Computed values

compound, symmetry, case, functional, remark, frequency at which the cumulative κL reaches 50% of its total [THz], phonon mean free path Λ corresponding to a normalized cumulative thermal conductivity of 50% [nm]
cubic diamond (C), -, "Fe in an interstitial position, charge state +2, free-carrier scattering neglected, defect concentration 1 × 10²⁰ cm⁻³, T = 300 K, RTA", PBEsol (partly with r2SCAN force constants) + T-matrix and Boltzmann transport, "the same calculation in r2SCAN missed its lab check on dopants that give free carriers; from a small supercell, whose images affect the defect strongly", 3.5, 1200
zinc-blende InAs, F-43m, "W on In's site, charge +1, 2 unpaired electrons, no free-carrier scattering, 1e20 defects/cm³, 300 K, relaxation-time approximation", PBEsol (partly with r2SCAN force constants) + T-matrix and Boltzmann transport, the same calculation in r2SCAN missed its lab check on dopants that give free carriers; the defect's scattering is probably a little low; leaves out scattering by the defect's spin or reorientation; the host's gap nearly or wholly closes in this functional, 0.92, 330
zinc-blende AlAs, F-43m, "interstitial F, charge -1, no free-carrier scattering, 1e20 defects/cm³, 300 K, relaxation-time approximation", HSE06 (partly with r2SCAN force constants) + T-matrix and Boltzmann transport, the same calculation in r2SCAN missed its lab check on dopants that give free carriers; the defect's scattering is probably a little low, 1.7, 410
AlN, -, "Co in an interstitial position, RTA at 300 K, q = +1, S = 2/2, n_def = 1×10²⁰ cm⁻³, without phonon–carrier scattering", HSE06 (partly with r2SCAN force constants) + T-matrix and Boltzmann transport, the same calculation in r2SCAN missed its lab check on dopants that give free carriers; the defect's scattering is probably a little low; leaves out scattering by the defect's spin or reorientation, 3.3, 430
β-Si3N4, P63/m, "Zn on Si's site, neutral, 2 unpaired electrons, 1e20 defects/cm³, 300 K, relaxation-time approximation", PBEsol (partly with r2SCAN force constants) + T-matrix and Boltzmann transport, the same calculation in r2SCAN missed its lab check; leaves out scattering by the defect's spin or reorientation; may not be converged in the phonon mesh; this method makes the pure crystal's conductivity far too high; the force constants are rough; sensitive to a small gap between the defect's levels, 2.6, 240
zinc-blende ZnSe, F-43m, "H on Se's site, charge +1, H relaxed off the site, no free-carrier scattering, 1e20 defects/cm³, 300 K, relaxation-time approximation", HSE06 (partly with r2SCAN force constants) + T-matrix and Boltzmann transport, the same calculation in r2SCAN missed its lab check on dopants that give free carriers; the defect's scattering is probably a little low, 1.1, 97